First-principles data

methylated amorphous SiO2 (a model of SiOCH), with 2.8 Si-CH3 and 1.4 OH per nm², reaction O-H* + SiMe2Cl2 → O-SiMe2Cl* + HCl (SiMe2Cl2 = dichlorodimethylsilane), 1.45 nm² cell by r2SCAN+rVV10 (remark: one patch of a glass that a learned potential made; the slab may have a lower form) => Si–O bond length of the newly formed bond in the product 1.63 Å
gas-phase abstraction Ru(C6H6)(chd) + NH2 → Ru(cyclo[CH2CHCHCHCHCH])(C6H6) + NH3, chd: 1,3-cyclohexadiene by ωB97M-V//ωB97X-D3(BJ) => Eckart-barrier tunneling enhancement factor at the highest saddle point at 100 °C 2.7, Eckart-barrier tunneling enhancement factor at the highest saddle point at 200 °C 1.9, Eckart-barrier tunneling enhancement factor at the highest saddle point at 300 °C 1.6, Eckart-barrier tunneling enhancement factor at the highest saddle point at 400 °C 1.4
gaseous WI6, name: tungsten hexaiodide by binary-encounter-Bethe (BEB) theory on Hartree-Fock orbitals with an ωB97M-V threshold (remark: not checked against measurements; Hartree-Fock's electronic state may differ from DFT's) => k_ion (Maxwellian electrons, kBT = 2 eV) 2.4e-15 m³/s, k_ion (Maxwellian electrons, kBT = 3 eV) 1.6e-14 m³/s, k_ion (Maxwellian electrons, kBT = 5 eV) 8.1e-14 m³/s, k_ion (Maxwellian electrons, kBT = 10 eV) 3.3e-13 m³/s
amorphous HfO2 with 6.7 OH per nm², reaction HfCl4 → HfCl3* + Cl* at a full inhibitor layer of hexanethiol (bound by HexSH + OH* → C6H13S* + H2O; 4.2 per nm²), less one molecule per cell,, 1.19 nm² cell, gas at 10 Pa by transition-state theory on optB88-vdW//r2SCAN+rVV10 (remark: not checked against measurements; an unconfirmed saddle; one patch of a glass that a learned potential made; with estimated vibrations) => log10 of the first-order rate constant for reaction of the adsorbed species, in s⁻¹, at 250 °C 3.0
bare r-SnO2(110) (r = rutile), reaction Sn* + CH3COOH(g) → Sn(CH3COO)* + H* (on O) at a top Sn atom (originally bonded to 5 O), 1.29 nm² supercell by rev-vdW-DF2//r2SCAN+rVV10 (remark: not checked against measurements; sensitive to the slab's thickness) => reaction energy of the ligand's uptake -2.65 eV
molybdenum (Im-3m, No. 229), Al on one Mo site paired with F displaced from the center of a second, vacant Mo site, supercell of 108 sites, pair distance 2.45 Å, ideal sites 2.73 Å apart, 1 shared host neighbour, F with 4 neighbouring Mo by r2SCAN => change in total relaxation volume on association of the two defects 0.2 Å³, maximum host-atom displacement 0.10 Å, net Bader charge of aluminum 1.02 e, nearest Al–Mo separation 2.69 Å, displacement of Al from the ideal lattice site 0.09 Å, net Bader charge of fluorine -0.81 e
Mg on Ga's site in free-standing monolayer GaSe by r2SCAN+rVV10 with spin–orbit coupling (remark: such values missed their lab check) => charge-state transition level (+/0) referenced to the VBM 0.08 eV, charge-state transition level (+/0) under the CBM 2.49 eV, ε(+1/0) − E_vac -5.98 eV, charge-state transition level (0/-) referenced to the VBM 0.90 eV, charge-state transition level (0/-) under the CBM 1.67 eV, ε(0/-1) − E_vac -5.16 eV
gas-phase dissociative ionization e⁻ + AlMe2(SiMe3) → AlMe2⁺ + SiMe3 + 2 e⁻ by ωB97M-V//ωB97X-D3(BJ) (remark: not checked against measurements) => thermochemical threshold at 0 K 9.02 eV